Simulation summary

When NbF₅ + SiH₄ → Nb(SiH₃)F₄ + HF (silylation, gas phase) is calculated with PBE0-D3(BJ)//ωB97X-D3(BJ) (remark: not checked against measurements), the molar reaction enthalpy ΔrH at T = 298 K is 146.7 kJ/mol.
When the gas-phase reaction VCp2 + H2O → VCp(OH) + CpH is calculated with CCSD(T)//PBE0-D3(BJ) (remark: not checked against measurements), the ΔH(298 K) of reaction is 122.1 kJ/mol.
We ran PBE0-D3(BJ)//ωB97X-D3(BJ) on the gas-phase addition Ta((CH3)3CN)(N(CH3)2)3 + BH3 → TaH(BH2NC(CH3)3)(N(CH3)2)3 (remark: not checked against measurements) and found that its molar reaction enthalpy ΔrH at T = 298 K is -134.9 kJ/mol.
We ran PBE0-D3(BJ) on the gas-phase reaction SiH3Me + HF → SiH3F + CH4 and found that its ΔH(298 K) of reaction is -117.2 kJ/mol and its reaction entropy change at 298 K, 1 bar is -4 J/(mol K).